DFT results

| Crystal | Symmetry | Method | Result |
|---|---|---|---|
| AlMn$_2$Pd$_4$Sn | R-3m, rhombohedral | r²SCAN | resistivity times mean free path along worst axis 13.8 ×10⁻¹⁶ Ω m²; spin polarisation of current 45 % |
| BInPt$_3$ | R-3m, rhombohedral | r²SCAN | resistivity times mean free path along worst axis 23.2 ×10⁻¹⁶ Ω m² |
| Y6BiSb3Te2 | C2/m | r2SCAN+rVV10 | resistivity times mean free path along worst axis 28.0 ×10⁻¹⁶ Ω m² |
| In$_4$K | I4/mmm, tetragonal | r²SCAN | resistivity times mean free path along worst axis 60.1 ×10⁻¹⁶ Ω m² |